Simulation summary

compound  symmetry  theory  result
Ni4AuGa  C2/m, no. 12  DFT-r2SCAN  Au-site Vzz 9.89 ×10²¹ V/m²; ηQ(Au) 0.02; abs(CQ) for Au 131 MHz; highest nuclear quadrupole resonance frequency of gold 65.4 MHz
Ba8Pd3Au2  Cmmm, no. 65  DFT-r2SCAN  Au-site Vzz 2.77 ×10²¹ V/m²; ηQ(Au) 0.10; abs(CQ) for Au 36.6 MHz; highest nuclear quadrupole resonance frequency of gold 18.3 MHz
LaRhAuSi2  I-4m2, no. 119  DFT-r2SCAN  Au-site Vzz 1.09 ×10²¹ V/m²; ηQ(Au) 0.00; abs(CQ) for Au 14.4 MHz; highest nuclear quadrupole resonance frequency of gold 7.21 MHz; Si-site Vzz -1.97 ×10²¹ V/m²
HfPd2Pt  Cmcm, no. 63  DFT-r2SCAN  Pt-site Vzz 19.5 ×10²¹ V/m²; ηQ(Pt) 0.26